1. Ru₄TiSi₃ [#47]: MACE-MPA-0 (machine-learned potential) heat of formation -0.73 eV/atom
2. AgPt [#166]: TM (remark: doubtful: it includes the strain energy of another functional's geometry) heat of formation -0.01 eV/atom
3. NiRb₂Br₅ [#107]: GGA-PBEsol heat of formation -1.18 eV/atom
4. V3Cr5C4O4 [Cm]: r²SCAN (remark: doubtful) heat of formation -1.06 eV/atom
5. PbZrO₃ (PZO) [#55]: r2SCAN+rVV10 heat of formation -2.77 eV/atom
6. Ru₇Mo [#187]: PET-MAD-S 1.6 (machine-learned potential) heat of formation 0.02 eV/atom
7. Ga₄In₂Te₅Se [#8]: DFT-LDA (remark: doubtful: it includes the strain energy of another functional's geometry) heat of formation -0.32 eV/atom
8. Fr5Br4I [Immm]: r2SCAN+D3(BJ) heat of formation -2.05 eV/atom
9. Ag₄VHf₅ [#65]: GGA-PBEsol heat of formation -0.02 eV/atom
10. BiSnCs [#186]: optB86b-vdW (remark: doubtful: it includes the strain energy of another functional's geometry) heat of formation -0.34 eV/atom
11. Mo2Co3Rh3 [Pm]: HSE (remark: doubtful: it includes the strain energy of another functional's geometry) heat of formation -0.10 eV/atom
12. Y2Ni6Al3Tl [C2/m]: r²SCAN heat of formation -0.45 eV/atom
13. BiRhSr [#11]: WC (remark: doubtful: it includes the strain energy of another functional's geometry) heat of formation -0.50 eV/atom
14. TiPdIn [P-62m]: HSE (remark: doubtful: it includes the strain energy of another functional's geometry) heat of formation -0.58 eV/atom
15. TiVAs [P4/nmm]: DFT-LDA (remark: doubtful: it includes the strain energy of another functional's geometry) heat of formation -0.84 eV/atom
16. ordered In₀.₆Ga₀.₄Te [#12]: HSE (remark: doubtful: it includes the strain energy of another functional's geometry) heat of formation -0.30 eV/atom